Computed values

Formula & Symmetry & Method & Result & measured \\
\hline
Na4K4Si3GeAs8 & #5 & PBE & density 2.953 g/cm³; mean distance to the nearest neighbour 2.751 Å; lattice constant a 9.340 Å; lattice constant b 12.91 Å; lattice constant c 9.383 Å; β of the conventional cell 92.56 ° & - \\
BiY2Sb & #123 & PBE & density 6.861 g/cm³; mean distance to the nearest neighbour 3.134 Å; mean distance from Bi to its 6 nearest neighbours 3.134 Å; mean distance from Sb to its 6 nearest neighbours 3.134 Å & - \\
SrLaSn8 & Amm2 & PBEsol & density 7.130 g/cm³; mean distance to the nearest neighbour 3.157 Å; lattice constant a 6.868 Å; lattice constant b 4.648 Å; lattice constant c 17.16 Å; mean distance from Sr to its 13 nearest neighbours 3.473 Å & - \\
Cu2CdSiSe4 & #31 & PBEsol & density 5.504 g/cm³; mean distance to the nearest neighbour 2.366 Å; lattice constant a 7.976 Å; lattice constant b 6.763 Å; lattice constant c 6.527 Å; mean distance from Cd to its 4 nearest neighbours 2.650 Å & - \\
Ge2SnSiO8 & #2 & PBE & density 5.840 g/cm³; mean distance to the nearest neighbour 1.860 Å; lattice constant a 4.526 Å; lattice constant b 5.359 Å; lattice constant c 5.362 Å; mean distance from Si to its 6 nearest neighbours 1.833 Å & - \\
Ge4SSeTe2 & #25 & PBE & density 5.453 g/cm³; mean distance to the nearest neighbour 2.696 Å; lattice constant a 4.027 Å; lattice constant b 5.853 Å; lattice constant c 8.487 Å; mean distance from Ge to its 6 nearest neighbours 2.940 Å & - \\
NiMg3K4F12 & #229 & r2SCAN & density 3.403 g/cm³; mean distance to the nearest neighbour 2.148 Å; lattice constant a 7.956 Å; mean distance from Ni to its 6 nearest neighbours 2.004 Å; mean distance from Mg to its 6 nearest neighbours 1.984 Å & - \\
Cu3Au-type PtNi3 & - & PBEsol & density 13.20 g/cm³; mean distance to the nearest neighbour 2.546 Å; lattice constant a 3.601 Å; mean distance from Pt to its 12 nearest neighbours 2.546 Å; mean distance from Ni to its 12 nearest neighbours 2.546 Å & a = 3.67 Å (cP4) \\